Formula & Space group & Method & Remark & ΔEf [eV atom⁻¹] \\
\hline
Ti2CoAl & I4/mmm & LDA & doubtful: it includes the strain energy of another functional's geometry & -0.44 \\
TiCoNi2 & P4/mmm & PBEsol & - & -0.43 \\
Zr3SnSe2Te6 & P2/m & r²SCAN+rVV10 & - & -0.93 \\
Al6NP3As2 & Pm & HSE06 & doubtful: it includes the strain energy of another functional's geometry & -0.67 \\
NiAuPd3Al & P-6m2 & PET-OMat-S (machine-learned potential) & - & -0.27 \\
Pt3Au & Cmmm & RPA@r²SCAN & - & 0.04 \\
CsKGe2H6 & Pm & PBEsol & - & -0.16 \\
Mg3TiRh4 & P4/mmm & HSE06 & doubtful: it includes the strain energy of another functional's geometry & -0.85 \\
Sc2Rh4ZnAl & P4/mmm & MACE-MPA-0 (machine-learned potential) & - & -0.94 \\
SrMgAg2Ga2 & P-3m1 & PBEsol & - & -0.34 \\
VP2S6 & R3 & r²SCAN+rVV10 & doubtful: it includes the strain energy of another functional's geometry & -0.56 \\
Co8Pt & I4/mmm & PBEsol & - & 0.00 \\
Cr2CoB2 & Immm & PET-OMat-S (machine-learned potential) & - & -0.41 \\
ZrTaN2 & Pmma & r2SCAN & - & -1.51 \\
Zr2Fe2Cu & C2/c & PBEsol & - & -0.13 \\
FeCoPd4Mn10 & C2/m & PBEsol & doubtful & 0.11 \\